First-principles data

Formula & Method & Breaking C-H bond distance at the TS [Å] & ν‡ (magnitude of the imaginary frequency, fixed slab) [cm-1] & net charge on the adsorbate at the saddle point (Bader partitioning) [e] & ΔE_ZPE‡ for the forward reaction [eV] \\
\hline
dissociation of adsorbed cyclo[CH2CHCHCHCHCH] into adsorbed C6H6 and H on the Ru(0001) surface & rev-vdW-DF2 & 1.60 & 926 & -0.39 & -0.14 \\